Simulation summary

DFT-r2SCAN run on amorphous InGaZnO4 (cooled at 270 K/ps), O atom (bonded to 2 In and 1 Zn; 3.49 Å from the defect) at an O vacancy with one H 3.5 Å away (charge -1; as H on metal; the missing O was bonded to 1 In and 3 Zn; the metals nearest to the vacant site are In at 1.6 Å, In at 1.8 Å, Zn at 2.0 Å, Zn at 3.6 Å and In at 3.9 Å) (remark: such values missed their lab check; a learned potential made the glass; metals trap two of the electrons, and in HSE06 such forms are almost never as stable as charge +1; includes a lasting rearrangement of the glass) finished: C_Q(¹⁷O) = 5.37 MHz, quadrupole asymmetry parameter η = 0.86
HSE06 on r2SCAN geometries run on amorphous ternary oxide containing gallium and zinc in a mole ratio of 5 to 1, O atom (bonded to 2 Ga and 1 Zn; 3.94 Å from the defect) at an O vacancy holding two H (charge +2; as one H on metal and a hydroxyl; the missing O was bonded to 3 Ga; nearest metals Ga at 1.8 Å, Ga at 2.0 Å, Ga at 2.2 Å, Ga at 3.1 Å and Zn at 3.6 Å) (remark: such values missed their lab check; a learned potential made the glass) finished: C_Q(¹⁷O) = 5.44 MHz
LAK on r2SCAN geometries run on amorphous ternary oxide containing indium and zinc in a mole ratio of 1 to 5, O atom (bonded to 4 Zn at 1.97 to 2.04 Å), pristine structure from quench run 4 (remark: such values missed their lab check; a learned potential made the glass) finished: C_Q(¹⁷O) = 3.06 MHz
LAK on r2SCAN geometries run on amorphous ternary oxide containing indium and gallium in a mole ratio of 1 to 1, O atom (bonded to 2 In and 2 Ga; 3.66 Å from the defect) at an O vacancy holding one H (charge +1; as H on metal; the missing O was bonded to 2 In and 2 Ga; nearest metals Ga at 1.6 Å, In at 2.2 Å, In at 2.3 Å, Ga at 2.6 Å and Ga at 3.6 Å) (remark: such values missed their lab check; a learned potential made the glass) finished: C_Q(¹⁷O) = -2.27 MHz
HSE06 on r2SCAN geometries run on amorphous ternary oxide containing indium and gallium in a mole ratio of 1 to 2, O atom (neighbours Ga at 1.92 Å (which has 5 O), In at 2.13 Å (6 O), In at 2.20 Å (5 O); 3.28 Å from the defect) at an O vacancy holding one H (charge -1; as H on metal; the missing O was bonded to 2 In and 2 Ga; nearest metals In at 1.8 Å, Ga at 2.0 Å, In at 2.1 Å, Ga at 2.5 Å and Ga at 3.7 Å) (remark: such values missed their lab check; a learned potential made the glass; metals trap two of the electrons, and in HSE06 such forms are almost never as stable as charge +1) finished: C_Q(¹⁷O) = 5.35 MHz, quadrupole asymmetry parameter η = 0.37
DFT-r2SCAN run on amorphous In-Zn oxide (In:Zn = 1:2), O atom (bonded to 4 Zn; 3.21 Å from the defect) at an O vacancy (charge 0; the missing O was bonded to 4 Zn; nearest metals Zn at 1.6 Å, Zn at 1.7 Å, Zn at 1.8 Å, Zn at 2.4 Å and Zn at 3.4 Å) (remark: such values missed their lab check; a learned potential made the glass) finished: C_Q(¹⁷O) = 2.61 MHz, quadrupole asymmetry parameter η = 0.79
DFT-r2SCAN run on amorphous multicomponent oxide with In, Ga and Zn cations in a mole ratio of 2:3:1, O atom (bonded to 2 In and 1 Ga; 2.69 Å from the defect) at an O vacancy holding one H (charge +1; as H on metal; the missing O was bonded to 2 In and 2 Ga; nearest metals Ga at 1.9 Å, Ga at 2.4 Å, In at 2.4 Å, In at 2.8 Å and In at 3.4 Å) (remark: such values missed their lab check; a learned potential made the glass) finished: C_Q(¹⁷O) = 5.71 MHz, quadrupole asymmetry parameter η = 0.27
DFT-r2SCAN run on amorphous multicomponent oxide with In, Ga and Zn cations in a mole ratio of 4:1:1, O atom (bonded to 2 In and 1 Zn; 3.12 Å from the defect) at interstitial H (charge +1; as a hydroxyl; nearest metals Ga at 2.6 Å, In at 2.6 Å, In at 2.8 Å, In at 3.0 Å and In at 3.3 Å) (remark: such values missed their lab check; a learned potential made the glass; the structure isn't a minimum in HSE06; includes a lasting rearrangement of the glass) finished: C_Q(¹⁷O) = 4.37 MHz, quadrupole asymmetry parameter η = 0.73
HSE06 on r2SCAN geometries run on amorphous In-Ga-Zn oxide (In:Ga:Zn = 2:1:1), O atom (bonded to 4 In; 2.92 Å from the defect) at an O vacancy with one H 2.2 Å away (charge -1; as H on metal; the missing O was bonded to 1 In and 2 Ga; the metals nearest to the vacant site are Ga at 1.0 Å, Ga at 1.8 Å, In at 2.7 Å, In at 3.0 Å and Zn at 3.4 Å) (remark: such values missed their lab check; a learned potential made the glass; metals trap two of the electrons, and in HSE06 such forms are almost never as stable as charge +1) finished: C_Q(¹⁷O) = 1.60 MHz
LAK on r2SCAN geometries run on amorphous multicomponent oxide with In, Ga and Zn cations in a mole ratio of 3:1:1, O atom (bonded to 1 In, 2 Ga and 1 Zn; 2.73 Å from the defect) at an O vacancy holding one H (charge +1; as H on metal; the missing O was bonded to 2 In, 1 Ga and 1 Zn; nearest metals Ga at 1.7 Å, In at 2.2 Å, In at 2.3 Å, Zn at 2.7 Å and Ga at 3.2 Å) (remark: such values missed their lab check; a learned potential made the glass; includes a lasting rearrangement of the glass) finished: C_Q(¹⁷O) = -3.82 MHz
DFT-r2SCAN run on amorphous ternary oxide containing gallium and zinc in a mole ratio of 1 to 2, O atom (bonded to 1 Ga and 2 Zn; 3.20 Å from the defect) at an O vacancy with one H 4.0 Å away (charge -1; as H on metal; the missing O was bonded to 1 Ga and 2 Zn; the metals nearest to the vacant site are Zn at 1.4 Å, Zn at 1.7 Å, Ga at 2.1 Å, Ga at 3.1 Å and Zn at 3.2 Å) (remark: such values missed their lab check; a learned potential made the glass; metals trap two of the electrons, and in HSE06 such forms are almost never as stable as charge +1) finished: C_Q(¹⁷O) = 6.41 MHz, quadrupole asymmetry parameter η = 0.38
DFT-r2SCAN run on amorphous ternary oxide containing gallium and zinc in a mole ratio of 2 to 1, O atom (bonded to 1 Ga and 2 Zn; 2.58 Å from the defect) at interstitial H (charge -1; as H on metal; nearest metals Ga at 1.6 Å, Ga at 2.7 Å, Zn at 3.0 Å, Zn at 3.0 Å and Ga at 3.1 Å) (remark: such values missed their lab check; a learned potential made the glass; usually not the lowest form at this charge) finished: C_Q(¹⁷O) = 5.02 MHz, quadrupole asymmetry parameter η = 0.79
DFT-r2SCAN run on amorphous ternary oxide containing indium and gallium in a mole ratio of 2 to 1, O atom (bonded to 4 In; 3.85 Å from the defect) at an O vacancy holding two H (charge 0; as two H on metals; the missing O was bonded to 1 In and 2 Ga; nearest metals Ga at 2.0 Å, Ga at 2.1 Å, In at 2.4 Å, In at 2.9 Å and Ga at 3.6 Å) (remark: such values missed their lab check; a learned potential made the glass; the sign means little, as η is near 1) finished: C_Q(¹⁷O) = 1.78 MHz, quadrupole asymmetry parameter η = 0.94
HSE06 on r2SCAN geometries run on amorphous In-Zn oxide (In:Zn = 5:1), O atom (bonded to 3 In and 1 Zn; 3.29 Å from the defect) at an O vacancy (charge +2; the missing O was bonded to 3 In; nearest metals In at 2.3 Å, In at 2.5 Å, In at 3.0 Å, In at 3.6 Å and In at 3.7 Å) (remark: such values missed their lab check; a learned potential made the glass; includes a lasting rearrangement of the glass) finished: C_Q(¹⁷O) = -2.18 MHz
HSE06 on r2SCAN geometries run on amorphous multicomponent oxide with In, Ga and Zn cations in a mole ratio of 3:1:2, O atom (bonded to 3 In and 1 Ga; 3.52 Å from the defect) at an O vacancy holding one H (charge -1; as H on metal; the missing O was bonded to 1 In, 1 Ga and 2 Zn; nearest metals Ga at 2.0 Å, Zn at 2.1 Å, Zn at 2.1 Å, In at 2.5 Å and Ga at 3.3 Å) (remark: such values missed their lab check; a learned potential made the glass; it may ionize in a larger cell; metals trap two of the electrons, and in HSE06 such forms are almost never as stable as charge +1) finished: C_Q(¹⁷O) = -1.45 MHz
HSE06 on r2SCAN geometries run on amorphous multicomponent oxide with In, Ga and Zn cations in a mole ratio of 3:2:1, O atom (bonded to 4 In; 3.67 Å from the defect) at interstitial H (charge -1; as a hydroxyl; nearest metals Ga at 2.3 Å, Zn at 2.6 Å, In at 2.7 Å, Ga at 2.7 Å and Ga at 3.0 Å) (remark: such values missed their lab check; a learned potential made the glass; it may ionize in a larger cell; metals trap two of the electrons, and in HSE06 such forms are almost never as stable as charge +1) finished: C_Q(¹⁷O) = 3.47 MHz
DFT-r2SCAN run on amorphous Ga-Zn oxide (Ga:Zn = 1:5), O atom (bonded to 4 Zn; 3.09 Å from the defect) at an O vacancy (charge 0; the missing O was bonded to 4 Zn; nearest metals Zn at 1.6 Å, Zn at 1.7 Å, Zn at 1.7 Å, Zn at 2.0 Å and Zn at 3.1 Å) (remark: such values missed their lab check; a learned potential made the glass) finished: C_Q(¹⁷O) = 1.67 MHz, quadrupole asymmetry parameter η = 0.81
r2SCAN with semicore states run on amorphous In-Ga-Zn oxide (In:Ga:Zn = 5:1:3), O atom (bonded to 3 In and 1 Zn at 2.00 to 2.22 Å), defect-free, quenched sample 6 (remark: such values missed their lab check; a learned potential made the glass) finished: C_Q(¹⁷O) = 4.60 MHz
LAK on r2SCAN geometries run on amorphous In-Ga oxide (In:Ga = 3:1), O atom (bonded to 4 In; 2.74 Å from the defect) at an O vacancy (charge +2; the missing O was bonded to 3 In; nearest metals In at 2.5 Å, In at 2.6 Å, In at 2.9 Å, Ga at 3.1 Å and In at 3.2 Å) (remark: such values missed their lab check; a learned potential made the glass; includes a lasting rearrangement of the glass) finished: C_Q(¹⁷O) = -3.00 MHz
LAK on r2SCAN geometries run on amorphous multicomponent oxide with In, Ga and Zn cations in a mole ratio of 5:1:6, O atom (bonded to 2 In and 1 Ga; 2.99 Å from the defect) at an O vacancy with one H 3.2 Å away (charge -1; as H on metal; the missing O was bonded to 1 In, 1 Ga and 1 Zn; the metals nearest to the vacant site are In at 1.7 Å, In at 2.0 Å, In at 2.3 Å, Zn at 2.3 Å and Zn at 3.7 Å) (remark: such values missed their lab check; a learned potential made the glass; the structure isn't a minimum in HSE06; metals trap two of the electrons, and in HSE06 such forms are almost never as stable as charge +1) finished: C_Q(¹⁷O) = -4.15 MHz
DFT-r2SCAN run on amorphous multicomponent oxide with In, Ga and Zn cations in a mole ratio of 1:2:1, O atom (bonded to 1 In and 3 Zn; 3.29 Å from the defect) at interstitial H (charge +1; as a hydroxyl; nearest metals Zn at 2.4 Å, Ga at 2.4 Å, In at 2.6 Å, In at 2.6 Å and In at 2.7 Å) (remark: such values missed their lab check; a learned potential made the glass) finished: C_Q(¹⁷O) = -2.13 MHz, quadrupole asymmetry parameter η = 0.65
HSE06 on r2SCAN geometries run on amorphous form of Ga2O3, O atom (bonded to 3 Ga; 1.82 Å from the defect) at an O vacancy (charge +2; the missing O was bonded to 3 Ga; nearest metals Ga at 1.7 Å, Ga at 2.1 Å, Ga at 2.8 Å, Ga at 3.1 Å and Ga at 3.6 Å) (remark: such values missed their lab check; a learned potential made the glass; includes a lasting rearrangement of the glass) finished: C_Q(¹⁷O) = 6.95 MHz
LAK on r2SCAN geometries run on amorphous In-Ga-Zn oxide (In:Ga:Zn = 10:1:1), O atom (neighbours In at 2.07 Å (which has 5 O), In at 2.19 Å (5 O), In at 2.29 Å (5 O), In at 2.43 Å (6 O); 3.05 Å from the defect) at an O vacancy with one H 3.1 Å away (charge -1; as H on metal; the missing O was bonded to 4 In; the metals nearest to the vacant site are In at 1.7 Å, In at 1.9 Å, In at 2.2 Å, In at 3.1 Å and In at 3.7 Å) (remark: such values missed their lab check; a learned potential made the glass; it may ionize in a larger cell; metals trap two of the electrons, and in HSE06 such forms are almost never as stable as charge +1) finished: C_Q(¹⁷O) = 2.62 MHz, quadrupole asymmetry parameter η = 0.66
LAK on r2SCAN geometries run on amorphous ternary oxide containing indium and zinc in a mole ratio of 2 to 1, O atom (bonded to 4 In; 2.84 Å from the defect) at an O vacancy holding one H (charge -1; as H on metal; the missing O was bonded to 3 In; nearest metals In at 1.7 Å, In at 1.9 Å, In at 2.2 Å, In at 3.3 Å and In at 3.7 Å) (remark: such values missed their lab check; a learned potential made the glass; it may ionize in a larger cell; metals trap two of the electrons, and in HSE06 such forms are almost never as stable as charge +1) finished: C_Q(¹⁷O) = -1.64 MHz
HSE06 on r2SCAN geometries run on amorphous multicomponent oxide with In, Ga and Zn cations in a mole ratio of 2:1:3, O atom (bonded to 1 In, 1 Ga and 2 Zn; 2.90 Å from the defect) at interstitial H (charge -1; as H on metal; nearest metals Zn at 1.6 Å, Zn at 1.7 Å, Ga at 2.5 Å, Zn at 2.5 Å and Ga at 3.0 Å) (remark: such values missed their lab check; a learned potential made the glass; usually not the lowest form at this charge) finished: C_Q(¹⁷O) = -3.01 MHz
DFT-r2SCAN run on amorphous In-Zn oxide (In:Zn = 1:1), O atom (bonded to 2 In and 2 Zn; 3.25 Å from the defect) at an O vacancy (charge +2; the missing O was bonded to 1 In and 2 Zn; nearest metals Zn at 2.0 Å, In at 2.1 Å, Zn at 2.4 Å, Zn at 3.4 Å and Zn at 3.4 Å) (remark: such values missed their lab check; a learned potential made the glass; includes a lasting rearrangement of the glass) finished: C_Q(¹⁷O) = 0.76 MHz, quadrupole asymmetry parameter η = 0.76
LAK on r2SCAN geometries run on amorphous In-Ga-Zn oxide (In:Ga:Zn = 2:1:2), O atom (bonded to 2 In and 2 Zn; 3.14 Å from the defect) at an O vacancy holding one H (charge -1; as H on metal; the missing O was bonded to 1 In, 1 Ga and 1 Zn; nearest metals Ga at 1.5 Å, Zn at 1.9 Å, In at 2.0 Å, Zn at 3.4 Å and Zn at 3.7 Å) (remark: such values missed their lab check; a learned potential made the glass; it may ionize in a larger cell; metals trap two of the electrons, and in HSE06 such forms are almost never as stable as charge +1) finished: C_Q(¹⁷O) = 1.83 MHz
LAK on r2SCAN geometries run on amorphous multicomponent oxide with In, Ga and Zn cations in a mole ratio of 1:1:2, O atom (bonded to 1 In and 2 Zn; 3.53 Å from the defect) at an O vacancy (charge 0; the missing O was bonded to 2 In, 1 Ga and 1 Zn; nearest metals Ga at 1.6 Å, In at 1.9 Å, Zn at 2.3 Å, In at 2.7 Å and Ga at 3.0 Å) (remark: such values missed their lab check; a learned potential made the glass; includes a lasting rearrangement of the glass) finished: C_Q(¹⁷O) = 3.89 MHz
DFT-r2SCAN run on amorphous form of In2O3, O atom (bonded to 4 In; 3.93 Å from the defect) at interstitial H (charge -1; as H on metal; nearest metals In at 1.8 Å, In at 2.0 Å, In at 3.1 Å, In at 3.2 Å and In at 3.2 Å) (remark: such values missed their lab check; a learned potential made the glass; usually not the lowest form at this charge) finished: C_Q(¹⁷O) = -1.86 MHz, quadrupole asymmetry parameter η = 0.65
HSE06 on r2SCAN geometries run on amorphous In-Ga-Zn oxide (In:Ga:Zn = 1:1:4), O atom (bonded to 2 Ga and 2 Zn; 3.80 Å from the defect) at an O vacancy with one H 3.0 Å away (charge -1; as H on metal; the missing O was bonded to 1 In and 2 Zn; the metals nearest to the vacant site are In at 1.5 Å, Zn at 1.7 Å, Zn at 2.6 Å, Ga at 3.1 Å and Zn at 3.1 Å) (remark: such values missed their lab check; a learned potential made the glass; metals trap two of the electrons, and in HSE06 such forms are almost never as stable as charge +1) finished: C_Q(¹⁷O) = -2.74 MHz
LAK on r2SCAN geometries run on amorphous In-Ga oxide (In:Ga = 1:5), O atom (bonded to 3 Ga; to 2 Ga without the defect; 3.98 Å from the defect) at an O vacancy holding two H (charge +2; as one H on metal and a hydroxyl; the missing O was bonded to 1 In and 2 Ga; nearest metals Ga at 1.8 Å, Ga at 1.9 Å, In at 2.5 Å, Ga at 3.2 Å and Ga at 3.6 Å) (remark: such values missed their lab check; a learned potential made the glass) finished: C_Q(¹⁷O) = 5.40 MHz
HSE06 on r2SCAN geometries run on amorphous multicomponent oxide with In, Ga and Zn cations in a mole ratio of 1:4:1, O atom (bonded to 2 Ga and 1 Zn; 3.48 Å from the defect) at interstitial H (charge +1; as a hydroxyl; nearest metals Ga at 2.3 Å, Ga at 2.6 Å, In at 2.7 Å, Zn at 3.0 Å and Ga at 3.2 Å) (remark: such values missed their lab check; a learned potential made the glass) finished: C_Q(¹⁷O) = 5.09 MHz